Q: What does r²SCAN+rVV10 give for Pb$_2$BrClF$_2$ (P4mm)?
A: The ΔE$_f$ is -2.0 eV atom⁻¹.

Q: What does r²SCAN+rVV10 give for C$_4$H$_4$N$_2$S$_2$ (P2$_1$/c)?
A: The ΔE$_f$ is 0.0 eV atom⁻¹.

Q: What does r²SCAN give for Mg$_4$Ti$_5$MoO$_{16}$ (P1)?
A: The ΔE$_f$ is -3.1 eV atom⁻¹.

Task: estimate the r²SCAN+rVV10 result for BaLu$_2$Te$_4$ (Pnma).
Answer: ΔE$_f$ -1.8 eV atom⁻¹

Q: What does r²SCAN+D4 give for fcc thorium?
A: The ΔE$_f$ is 0.0 eV atom⁻¹.

Q: What does r²SCAN+rVV10 give for Sr2AuP (R-3m)?
A: The ΔE$_f$ is -1.0 eV atom⁻¹.

Q: What does r²SCAN+D3 give for TiTe$_5$ (Cmcm)?
A: The ΔE$_f$ is -0.4 eV atom⁻¹.

Q: What does r²SCAN give for GaGeO$_2$ (R-3m)?
A: The ΔE$_f$ is -1.5 eV atom⁻¹.

Q: What does r²SCAN give for HfRhGa$_2$ (I4mm)?
A: The ΔE$_f$ is -0.8 eV atom⁻¹.

Task: estimate the r²SCAN+rVV10 result for InSbSe (P21/m).
Answer: ΔE$_f$ -0.4 eV atom⁻¹

Task: estimate the r²SCAN result for Mg$_2$RuSi$_2$ (C2/m).
Answer: ΔE$_f$ -0.4 eV atom⁻¹

Task: estimate the r²SCAN result for La31Ti (Pm-3m) (no spin).
Answer: ΔE$_f$ 0.0 eV atom⁻¹